First-principles data

Formula	Case	Functional	Remark	Result
aqueous-phase acidic Si–Br hydrolysis with H₃O⁺ in a Si(SiH₃)₃–Br cluster representing silicon after halogen etching	explicit solvation by 4 further H2O, 1 mol dm⁻³ etchant, by an associative mechanism	ωB97M-V/SMD//B3LYP-D4	this method missed its lab check; no saddle was found, so a constrained structure stands in for it; probably too high, as the hydronium must stay beside the bond	electronic energy of the Si–O bond-forming first transition state with respect to the separated reactants -17.8 kJ mol⁻¹
aqueous wet-etch step in which water breaks the Si-Br bond of the post-halogen-etch silicon model cluster Si(SiH₃)₃-Br	4 additional explicit water molecules, pure water, associative mechanism	ωB97M-V/SMD//B3LYP-D4	this method missed its lab check; no saddle was found, so a constrained structure stands in for it	electronic energy of the Si–O bond-forming first transition state with respect to the separated reactants -20.1 kJ mol⁻¹
aqueous-phase Si–H bond breaking induced by the HF₂⁻ ion in the Si native-oxide model cluster Si(OSiH₃)₂(SiH₃)–H	explicit solvation by 3 further H2O, 1 mol dm⁻³ etchant, by an associative mechanism	ωB97M-V/SMD//B3LYP-D4	this method missed its lab check	ΔE_elec of TS1 (Si–F formation, H transfer) vs. separated reactants -23.2 kJ mol⁻¹; E_elec rel. to isolated reactants (INT, adduct) -39.3 kJ mol⁻¹; E_elec of the Si–H cleavage/H-transfer transition state TS2 relative to the sum of the isolated reactant energies 0.5 kJ mol⁻¹
hydrolytic splitting of the Ge–Ge bond of the Ge model cluster GeH(GeH₃)₂-GeH₃ in water with the help of H₃PO₄	1 M etchant, +3 explicit H2O, direct reaction, no adduct formed	ωB97M-V/SMD//B3LYP-D4	this method missed its lab check; no saddle was found, so a constrained structure stands in for it	electronic energy of the first transition state relative to the separated reactants (Ge-O forms and Ge-Ge breaks) 134.8 kJ/mol
aqueous cleavage of the Si-As bond of SiF3-AsH2 (a cluster model of arsenic-doped silicon) by F⁻	explicit solvation by 3 further H2O, 1 mol dm⁻³ etchant, by an associative mechanism	ωB97M-V/SMD//B3LYP-D4	this method missed its lab check; no saddle was found, so a constrained structure stands in for it	electronic energy of the Si–F bond-forming first transition state with respect to the separated reactants -23.0 kJ mol⁻¹
In–As bond cleavage in In(OH)₂(H₂O)-AsH₂ (a cluster model of InAs) by HCl in aqueous solution	route starting with metal binding of the new group, in 1 M pre-associated etchant with 3 extra explicit solvent waters	ωB97M-V/SMD//B3LYP-D4	this method missed its lab check; includes the metal's uptake of water; the metal may hold too few waters	first transition-state electronic energy relative to the reactant asymptote (In–Cl formation, In–O scission) -104.7 kJ mol⁻¹; electronic energy change from the separated reactants to transition state 3 (In-As bond dissociation) -80.1 kJ mol⁻¹